Simulation summary

Task: estimate the TASK result for a Ge vacancy near the interface of SiO2 on Si0.5Ge0.5(001) strained to Si (6.2 Å into the Si0.5Ge0.5 from interface 2, at a site bonded to 2 Ge + 2 Si) (remark: one site in one model; one charge is only metastable; not converged with the cell's size; the same calculation in HSE06 missed its lab check).
Answer: transition level above valence band of Si0.5Ge0.5 (+1/0) -0.47 eV